atomic N adlayer on Co/Si-terminated CoSi2(110), lateral cell area: 1.21 nm² / rev-vdW-DF2 (remark: not checked against measurements; the surface itself rearranges; may be far too high, as forms that rebuild the surface were set aside) / E_f per adsorbate at 14.0 nm⁻² (average, referenced to N2(g)): -0.51 eV / E_f per adsorbate at 14.8 nm⁻² (average, referenced to N2(g)): -0.50 eV
In-Ga-O in the amorphous phase (In:Ga at. ratio 1:1), O atom (neighbours Ga at 1.86 Å (which has 4 O), Ga at 1.93 Å (4 O), In at 2.15 Å (5 O); 2.95 Å from the defect) at an O vacancy holding one H (charge 0; as H on metal; the missing O was bonded to 1 In and 2 Ga; nearest metals In at 1.6 Å, Ga at 2.0 Å, Ga at 2.7 Å, Ga at 3.5 Å and In at 3.7 Å) / LAK on r2SCAN geometries (remark: not checked against measurements; a learned potential made the glass; this form is never the stable one in HSE06) / A_iso(¹⁷O): -47.6 MHz / smallest-magnitude principal value of the ¹⁷O hyperfine tensor: -36.6 MHz / ¹⁷O HFC tensor principal value of intermediate magnitude: -36.7 MHz / largest-magnitude principal value of the ¹⁷O hyperfine tensor: -69.5 MHz
unimolecular decomposition TeO2⁻ → O + TeO⁻ in vacuum / ωB97M-V//ωB97X-D3(BJ) (remark: not checked against measurements; unsure, as CCSD(T) disagrees) / reaction energy for dissociation at 0 K: 4.14 eV
amorphous indium gallium zinc oxide with an atomic ratio of In:Ga:Zn = 1:1:2, In atom (bonded to 4 O and 1 H; to 5 O without the defect; 1.80 Å from the defect) at an O vacancy holding two H (charge 0; as two H on metals; the missing O was bonded to 3 In and 1 Zn; nearest metals In at 2.1 Å, Zn at 2.3 Å, In at 2.5 Å, In at 2.6 Å and Zn at 3.4 Å) / LAK on r2SCAN geometries (remark: such values missed their lab check, which had only other elements; a learned potential made the glass; includes a lasting rearrangement of the glass) / C_Q (e²qQ/h) of ¹¹⁵In: -199 MHz
single Au adatom on freestanding graphene with one C vacancy, lattice expanded 6% in both in-plane directions / HSE06+rVV10 on r2SCAN+rVV10 geometries (remark: the same calculation in r2SCAN+rVV10 missed its lab check) / binding strength at the deepest site, measured from the isolated atom (positive if bound): 3.90 eV / saddle-point energy for passing through, measured from the free-atom limit: -3.49 eV / energy at the global minimum site vs. adatom on the pristine sheet: -3.46 eV / transition-state energy for passing through the sheet, relative to an adatom on the pristine sheet: -3.05 eV
Ta in Im-3m, No. 229, substrate-free layer, 0.67 nm thick, parallel to the (111) plane, 7-layer slab at 300 K, current in the [1-21] direction / r2SCAN (remark: not checked against measurements; magnetic here, unlike the bulk, perhaps spuriously; functionals differ widely on its moments) / G_ball/W (ΔEF = -0.2 eV): 5.64 G₀/nm / G_ball/W (ΔEF = -0.1 eV): 4.69 G₀/nm / G_ball/W (ΔEF = +0.1 eV): 4.41 G₀/nm / G_ball/W (ΔEF = +0.2 eV): 6.26 G₀/nm
gaseous BHMeCl⁺, doublet, cation of: chloro(methyl)borane / ωB97X-D3(BJ) / spin population on the CH₃ ligand from Hirshfeld analysis: 0.43 / Hirshfeld spin density on Cl: 0.18
rutile TiO2 with 2 Al_Ti and 1 V_O per 16-f.u. cell, lowest arrangement found, (001) film clamped to the lattice of RuO2, space group Fmm2, the ideal rutile cell's axes a ≤ b, single domain at 0 K and fixed strain / r2SCAN+rVV10 with PBEsol's Born charges and ε∞ (remark: this method missed its lab check; the rutile cell can't hold a distortion that may lower it; functionals disagree on whether it's polar; the cell is polar, so this may be a frozen ferroelectric's response; undoped rutile TiO2 comes out much too soft) / out-of-plane εr between E = −1 and +1 MV/cm: 190 / field-induced polarization perpendicular to the film at 1 MV/cm: 16.72 μC/cm² / energy density ∫E dP on charging to 1 MV/cm along the surface normal: 6.79 J/cm³
amorphous InGaZnO4 (cooled at 3 K/ps), In atom (with a share of the trapped electrons; neighbours O at 2.16, 2.26 and 2.43 Å; nearest metal Zn at 2.92 Å; 3.52 Å from the defect) at interstitial H (charge -1; as a hydroxyl; nearest metals Ga at 2.4 Å, In at 2.7 Å, Ga at 2.7 Å, In at 2.9 Å and Ga at 3.2 Å) / LAK ΔSCF on r2SCAN geometries (remark: not checked against measurements; a learned potential made the glass; it may ionize in a larger cell; metals trap two of the electrons, and in HSE06 such forms are almost never as stable as charge +1; without the cell's charged background, about 0.2 eV higher per unit of positive charge) / ΔEB(In 3d) with respect to the pristine-film In average: -0.42 eV
hydroxylated (0001) surface of α-Al2O3 with a bridging OH density of 15.3 nm⁻², reaction O-H* + O-AlMe(OiPr)* → (O)2Al(OiPr)* + CH4 (later ligand exchange; following O-H* + AlMe2(OiPr) → O-AlMe(OiPr)* + CH4; the grafted Al is bonded to one O and one OH of the surface), lateral cell area of 1.37 nm² / transition-state theory on ωB97M-V//r2SCAN+rVV10 (remark: r2SCAN+rVV10 missed its lab check on barriers) / log₁₀ of the first-order rate constant for barrier crossing at 100 °C, in s⁻¹: -1.0 / log₁₀ of the first-order rate constant for barrier crossing at 200 °C, in s⁻¹: 2.0 / log₁₀ of the first-order rate constant for barrier crossing at 300 °C, in s⁻¹: 3.9 / log₁₀ of the first-order rate constant for barrier crossing at 400 °C, in s⁻¹: 5.3
clean TiN (100) facet, reaction WF6 → WF5* + F* at a full inhibitor layer of acetic acid (bound by AcOH → C2H3O2* + ½ H2; 5.6 per nm²), surface cell area 1.78 nm², p = 10 Pa / transition-state theory on optB88-vdW//r2SCAN+rVV10 (remark: not checked against measurements; from a constrained structure, not a true saddle; its electronic state is in doubt; other bonds change too; the adsorbed precursor is ionized, so this holds only at about one per cell; the inhibitors move aside, over an unknown barrier; with estimated vibrations) / Arrhenius activation energy at 400 °C, relative to the adsorbed state: 0.89 eV / log10 of the rate constant from the adsorbed state in s⁻¹ at 400 °C: 4.2 / log10 of the forward rate per site in s⁻¹ at 400 °C, ignoring the reverse reaction: -0.6
single K atom on freestanding 1T-HfS2 monolayer with one S vacancy in the top S layer / rev-vdW-DF2 on r2SCAN+rVV10 geometries (remark: not checked against measurements) / activation energy for passing through the sheet from above, starting from the landing site: 4.22 eV / out-of-plane diffusion barrier across the sheet from the bottom side, from the landing site: 4.29 eV